r²SCAN run on Cu3Pd4Fe2 (space group #12) finished: average Bader volume per Fe atom = 10.7 Å³, average Bader volume per Pd atom = 15.9 Å³, average Bader volume per Cu atom = 11.5 Å³
r2SCAN+rVV10 run on C18H10Cl2N2 (space group #14) finished: average Bader volume per C atom = 10.0 Å³, average Bader volume per H atom = 5.4 Å³, average Bader volume per N atom = 13.6 Å³, average Bader volume per Cl atom = 29.3 Å³
r²SCAN run on AuCuMgSc (space group #216) finished: average Bader volume per Sc atom = 11.0 Å³, average Bader volume per Mg atom = 5.9 Å³, average Bader volume per Cu atom = 21.1 Å³, average Bader volume per Au atom = 30.9 Å³
r2SCAN+U run on MnSrO2Cl (space group #63) finished: average Bader volume per Sr atom = 18.1 Å³, average Bader volume per Mn atom = 11.0 Å³, average Bader volume per O atom = 14.8 Å³, average Bader volume per Cl atom = 33.3 Å³
r2SCAN+rVV10 run on RhHg2KBr8 (space group #2) finished: average Bader volume per K atom = 22.3 Å³, average Bader volume per Hg atom = 22.7 Å³, average Bader volume per Rh atom = 14.4 Å³, average Bader volume per Br atom = 33.7 Å³
r²SCAN run on Zr8Sc (space group #139) finished: average Bader volume per Sc atom = 13.7 Å³, average Bader volume per Zr atom = 24.6 Å³
r²SCAN run on Pd2SmAs2 (space group #139) finished: average Bader volume per Sm atom = 19.0 Å³, average Bader volume per Pd atom = 18.0 Å³, average Bader volume per As atom = 19.4 Å³
r²SCAN run on A15 Mo3Ge finished: average Bader volume per Mo atom = 14.9 Å³, average Bader volume per Ge atom = 15.3 Å³
r2SCAN+U run on NiFe3V2(PO4)6 (space group P1) finished: average Bader volume per Ni atom = 8.7 Å³, average Bader volume per Fe atom = 7.6 Å³, average Bader volume per V atom = 8.2 Å³, average Bader volume per P atom = 2.8 Å³, average Bader volume per O atom = 14.7 Å³
r²SCAN run on RhV3Ta2 (space group #194) finished: average Bader volume per Ta atom = 16.7 Å³, average Bader volume per V atom = 12.1 Å³, average Bader volume per Rh atom = 19.9 Å³
r²SCAN run on Ir2SrGeAs (space group #107) finished: average Bader volume per Sr atom = 18.8 Å³, average Bader volume per Ir atom = 21.0 Å³, average Bader volume per Ge atom = 19.1 Å³, average Bader volume per As atom = 20.1 Å³
r2SCAN+rVV10 run on C10H10Cl6CoN2 (space group #2) finished: average Bader volume per N atom = 13.2 Å³, average Bader volume per H atom = 4.9 Å³, average Bader volume per Co atom = 12.4 Å³, average Bader volume per C atom = 9.9 Å³, average Bader volume per Cl atom = 32.2 Å³
r²SCAN run on Sn5Pd3Ca2 (space group #36) finished: average Bader volume per Ca atom = 14.0 Å³, average Bader volume per Pd atom = 23.2 Å³, average Bader volume per Sn atom = 24.9 Å³
r²SCAN run on CoNi7 (space group Fm-3m) finished: average Bader volume per Co atom = 10.3 Å³, average Bader volume per Ni atom = 10.6 Å³
r²SCAN run on SnHgCa (space group #186) finished: average Bader volume per Ca atom = 15.0 Å³, average Bader volume per Hg atom = 31.4 Å³, average Bader volume per Sn atom = 32.7 Å³
r²SCAN run on BiAu3Sb (space group #2) finished: average Bader volume per Au atom = 22.3 Å³, average Bader volume per Bi atom = 23.7 Å³, average Bader volume per Sb atom = 22.6 Å³
r²SCAN run on PdHgTl2F6 (space group #225) finished: average Bader volume per Tl atom = 28.7 Å³, average Bader volume per Hg atom = 17.0 Å³, average Bader volume per Pd atom = 13.9 Å³, average Bader volume per F atom = 14.0 Å³
r2SCAN+U run on MnCs3F5 (space group #140) finished: average Bader volume per Cs atom = 34.5 Å³, average Bader volume per Mn atom = 13.0 Å³, average Bader volume per F atom = 17.7 Å³
r²SCAN run on beta-rhenium dioxide finished: average Bader volume per Re atom = 10.4 Å³, average Bader volume per O atom = 10.4 Å³
r²SCAN run on L12 AuAg3 finished: average Bader volume per Ag atom = 16.5 Å³, average Bader volume per Au atom = 19.9 Å³
r²SCAN run on KAc(NH2)4 (space group C2/c) finished: average Bader volume per K atom = 21.5 Å³, average Bader volume per Ac atom = 24.4 Å³, average Bader volume per N atom = 21.5 Å³, average Bader volume per H atom = 5.7 Å³
r²SCAN run on Sc3BiPO (space group P21/m) finished: average Bader volume per Sc atom = 12.1 Å³, average Bader volume per Bi atom = 46.4 Å³, average Bader volume per P atom = 32.6 Å³, average Bader volume per O atom = 12.6 Å³
r²SCAN run on Y3ONSe2 (space group #12) finished: average Bader volume per Y atom = 14.5 Å³, average Bader volume per O atom = 14.6 Å³, average Bader volume per N atom = 19.0 Å³, average Bader volume per Se atom = 34.2 Å³
r²SCAN run on TlDy (space group #221) finished: average Bader volume per Dy atom = 19.8 Å³, average Bader volume per Tl atom = 33.5 Å³